Calculated properties

Task: estimate the r2SCAN-D4/SMD//B3LYP-D4 with 12 explicit outer waters result for the aqueous-phase conversion of [Si(H2SiO4)(OH)3]⁻ to [SiO(H2SiO4)(OH)2]²⁻ with release of H⁺ (ligand, in any protonation state: silicate) (remark: the same calculation in ωB97M-V/SMD missed its lab check; the method's mean absolute error on like measurements is 2.6 log units).
Answer: acid ionization constant (pK_a) at 25 °C 11.3

Q: What does DLPNO-CCSD(T)/CBS//B3LYP-D4 plus ωB97M-V/SMD solvation with no outer waters and a literature proton hydration energy give for the loss of H⁺ from the neutral complex [Pt(OH)4(H2O)2] to give [Pt(OH)5(H2O)]⁻ in water (remark: the same calculation in ωB97M-V/SMD missed its lab check; the method's mean absolute error on like measurements is 4.4 log units)?
A: The acid ionization constant (pK_a) at 25 °C is 5.7.

Q: What does r2SCAN-D4/SMD//B3LYP-D4 with 12 explicit outer waters give for the ionization of [Al(HSO4)(H2O)5]²⁺ in water to H⁺ and the conjugate base [Al(SO4)(H2O)5]⁺ (ligand, in any protonation state: sulfate) (remark: the same calculation in ωB97M-V/SMD missed its lab check; the method's mean absolute error on like measurements is 2.6 log units; a species often fell apart among outer waters)?
A: The acid ionization constant (pK_a) at 25 °C is -4.8.

Task: estimate the LC-ωPBE-D3(BJ)/SMD//B3LYP-D4 with no outer waters and a literature proton hydration energy result for the dissociation equilibrium [Bi(H2O2)(OH)(H2O)4]²⁺ ⇄ H⁺ + [Bi(HO2)(OH)(H2O)3]⁺ + H2O in aqueous medium (ligand, in any protonation state: peroxide) (remark: the same calculation in ωB97M-V/SMD missed its lab check; the method's mean absolute error on like measurements is 4.1 log units).
Answer: acid ionization constant (pK_a) at 25 °C -1.2

Task: estimate the PBE0-D3(BJ)/SMD//B3LYP-D4 with 12 explicit outer waters result for the ionization of [Al(H3SiO4)(H2O)5]²⁺ in water to H⁺ and the conjugate base [Al(H3SiO4)(OH)(H2O)4]⁺ (ligand, in any protonation state: silicate) (remark: the same calculation in ωB97M-V/SMD missed its lab check; the method's mean absolute error on like measurements is 2.2 log units).
Answer: acid ionization constant (pK_a) at 25 °C 3.1

Task: estimate the r2SCAN-D4/SMD//B3LYP-D4 with no outer waters and a literature proton hydration energy result for the loss of H⁺ from the neutral complex [PtCl2(H2O)2] to give [PtCl2(OH)(H2O)]⁻ in water (remark: the same calculation in ωB97M-V/SMD missed its lab check; the method's mean absolute error on like measurements is 4.0 log units).
Answer: acid ionization constant (pK_a) at 25 °C 4.0

Q: What does PBE0-D3(BJ)/SMD//B3LYP-D4 with 12 explicit outer waters give for the loss of H⁺ from the neutral complex [Cu(C2H4NO2)(H2O)] to give [Cu(C2H4NO2)(OH)]⁻ in water (ligand, in any protonation state: glycinate) (remark: the same calculation in ωB97M-V/SMD missed its lab check; the method's mean absolute error on like measurements is 2.2 log units)?
A: The acid ionization constant (pK_a) at 25 °C is 7.7.

Task: estimate the ωB97M-V/SMD//B3LYP-D4 with no outer waters and a literature proton hydration energy result for the reaction [Ti(OH)(H2O)5]³⁺ ⇌ [TiO(H2O)5]²⁺ + H⁺ in aqueous solution (remark: this method missed its lab check; the method's mean absolute error on like measurements is 4.1 log units).
Answer: acid ionization constant (pK_a) at 25 °C -18.2 and standard reaction free energy ΔG° at 25 °C -103.9 kJ/mol

Q: What does PBE0-D3(BJ)/SMD//B3LYP-D4 with 12 explicit outer waters give for the ionization of [Mg(NH3)(H2O)5]²⁺ in water to H⁺ and the conjugate base [Mg(NH3)(OH)(H2O)4]⁺ (remark: the same calculation in ωB97M-V/SMD missed its lab check; the method's mean absolute error on like measurements is 2.2 log units)?
A: The acid ionization constant (pK_a) at 25 °C is 6.7.

Task: estimate the r2SCAN-D4/SMD//B3LYP-D4 with no outer waters and a literature proton hydration energy result for the ionization of [Pd(C6H5N3)(H2O)3]²⁺ in water to H⁺ and the conjugate base [Pd(C6H4N3)(H2O)3]⁺ (ligand, in any protonation state: benzotriazole) (remark: the same calculation in ωB97M-V/SMD missed its lab check; the method's mean absolute error on like measurements is 4.0 log units).
Answer: acid ionization constant (pK_a) at 25 °C -1.1

Q: What does ωB97M-V/SMD//B3LYP-D4 with 12 explicit outer waters give for the ionization equilibrium [Cr(OH)(H2O)4]⁺ ⇌ H⁺ + [Cr(OH)2(H2O)2] + H2O in aqueous media (remark: this method missed its lab check; the method's mean absolute error on like measurements is 1.6 log units)?
A: The acid ionization constant (pK_a) at 25 °C is 7.9 and the standard reaction free energy ΔG° at 25 °C is 45.2 kJ/mol.

Q: What does ωB97M-V/C-PCM//B3LYP-D4 with no outer waters and a literature proton hydration energy give for the ionization of [Ga(C5H7O2)(H2O)4]²⁺ in water to H⁺ and the conjugate base [Ga(C5H7O2)(OH)(H2O)3]⁺ (ligand, in any protonation state: acetylacetonate) (remark: the same calculation in ωB97M-V/SMD missed its lab check)?
A: The acid ionization constant (pK_a) at 25 °C is -6.3.